KScIr4P4 [No. 123]
functional: r2SCAN
total magnetic moment per atom: 0.0 μB/atom

Cs2GeClF5 [No. 107]
functional: r2SCAN+rVV10
cell volume per atom: 21 Å³ per atom

Li2TiGeO5 [Aem2]
functional: r2SCAN
ΔE_f: -2.5 eV/atom

Na7Li [No. 187]
functional: r2SCAN
ΔE_f: 0.0 eV/atom

BaFe2O4 [No. 36]
functional: r2SCAN+U
density: 4.77 g/cm³
decomposition energy ΔE_d (compound minus competing phases): -25 meV atom⁻¹
expt.: density = 4.806 g/cm³ (orthorhombic, X-ray density, XRD Rietveld refinement)

TlLuF4 [No. 57]
functional: HSE06
ΔE_f: -3.4 eV/atom

vaterite-type YBO3 [No. 15]
functional: diffusion Monte Carlo on cohesion (with LDA's fixed nodes)
E_coh (DMC): 7.25 eV/atom

chalcopyrite MgSiP2 [No. 122]
functional: LAK
calculated energy band gap: 2.1 eV
expt.: band gap = 2.03 eV (chalcopyrite, 298 K, pseudodirect, E perpendicular to c, photoconductivity)